Formula & Symmetry & System & Method & Remark & Result \\
\hline
ThAsS & P4/nmm & neutral As vacancy, 24-atom cell, from the pure elements & SG4 & doubtful & formation energy 1.7 eV \\
Ba2CaCdTi2Se8 & Pm, #6 & - & PET-OMat-S+D3(BJ) (machine-learned potential) & - & highest zone-centre vibration of the computed cell 378.6 cm⁻¹ \\
W2S5O & C2/m, #12 & - & PET-OMAD-S (machine-learned potential) & doubtful: it relaxed to a cell whose proportions differ from the given one's by over 8% & shear modulus (Hill average) 17.01 GPa; Young's modulus (Hill average) 43.48 GPa; highest zone-centre vibration of the computed cell 746.0 cm⁻¹; energy of mixing from WO3 and WS3 in the P4/nmm structure 5.942 meV/atom; Poisson's ratio (Hill average) 0.278; longitudinal speed of sound in a polycrystal 3.468 km/s \\
CsPo & P63/mmc & - & PBEsol+D3 & - & volume 52 Å³/atom \\
MgPtO3 & R3c & (11-20) surface, 7.7 Å film & BEEF-vdW & doubtful: it includes the strain energy of another functional's geometry & surface energy 1.8 J/m2 \\
NiAs-type SnCu & - & - & v2-sregTM & - & density of states within about 0.4 eV of the Fermi level 0.316 states/eV per atom \\
Sn4GeSSe9 & Cm & - & r2SCAN+D3(BJ)+SOC & - & hole mass (harmonic mean over directions) 0.503 m_e \\
Ti3InN2 & P63/mmc, #194 & neutral In-on-Ti antisite defect (In_Ti) (6-fold site), 48-atom supercell, elemental reference states & PBEsol & - & formation energy 6.9 eV \\
RhCu & P4/nmm, #129 & neutral Cu vacancy (V_Cu), Rh-rich environment, 32 atoms per supercell & HSE06 & doubtful: it includes the strain energy of another functional's geometry & formation energy 1.5 eV \\
Cu2MoSe4 & I-42m & sheet, 3 layers & r2SCAN & - & ionization potential 5.5 eV \\
Sn2PtS2Se4 & Cm & - & r2SCAN+D3(BJ) & - & formation energy -0.5 eV/atom \\
InTe-I & - & Ca replacing In (Ca_In) (10-fold site), 1/16 substitution & r2SCAN & doubtful: the cell's symmetry or starting geometry may have kept it from a lower structure & substitution energy -2.2 eV \\
Ba2Mg2ScBi4 & C2/m, #12 & - & PBEsol & - & density of states within about 0.2 eV of the Fermi level 0.226 states/eV per atom; shear modulus (Hill average) 17.19 GPa; Young's modulus (Hill average) 44.55 GPa; Poisson's ratio (Hill average) 0.296; longitudinal speed of sound in a polycrystal 2.904 km/s; transverse speed of sound in a polycrystal 1.563 km/s \\
LaRhGa5 & P4/mmm & neutral La interstitial, 28-atom cell, from the pure elements & MACE-MPA-0 (machine-learned potential) & - & formation energy -1.6 eV \\
AgAsO3(110) slab & C2/m, #12 & thickness t = 4.1 Å & HSE06 & doubtful: it includes the strain energy of another functional's geometry & surface energy 0.2 J/m2 \\
HfZr6In & P-6m2 & - & HSE06 & doubtful: it includes the strain energy of another functional's geometry & formation energy -0.1 eV/atom \\
YSc4AlN6(100) slab & C2/m, #12 & thickness t = 4.7 Å & r2SCAN+D3(BJ) & doubtful: the cell's symmetry or starting geometry may have kept it from a lower structure & computed band gap 0.0 eV \\
La2YNi(110) slab & Pnma, #62 & thickness t = 8.6 Å & PBEsol & - & surface energy 1.0 J/m2 \\
Be2Ru(10-10) slab & P63/mmc, #194 & thickness t = 7.5 Å & r2SCAN & - & mean distance to the nearest neighbour 2.230 Å; distance between the film's outermost nuclei 6.367 Å; shortest distance between two atoms 2.033 Å \\
PbSnS2(100) slab & Pmmn, #59 & thickness t = 8.2 Å & WC & - & computed smallest direct gap 1.080 eV \\
Ir3Co4 & I4/mmm, #139 & - & PBEsol+DMFT & - & largest lasting moment of a d shell in the paramagnet 0.913 μB; largest instantaneous moment of a d shell 1.672 μB; mass enhancement of the quasiparticles 2.435 \\
Sr2Ni2Sn2N(010) slab & C2/m, #12 & thickness t = 4.2 Å & r2SCAN & - & mean distance to the nearest neighbour 2.170 Å; distance between the film's outermost nuclei 2.523 Å; shortest distance between two atoms 1.751 Å \\
AgAlS2(010) slab & Pna21, #33 & thickness t = 3.9 Å & PBEsol & - & electron affinity 3.4 eV \\
Ir2CoNi & I4/mmm & Zn substituting for Co, 20% Zn & r2SCAN & doubtful & net spin moment of the cell 16.16 μB \\